Simulation summary

* FeInF₆ (space group R-3m, rhombohedral): PBEsol (remark: not the ground state) average distance from each atom to its closest neighbor 1.960 Å, lattice parameter along the a axis 6.611 Å, mean distance d_avg of the 6 nearest atoms from the Fe site 1.907 Å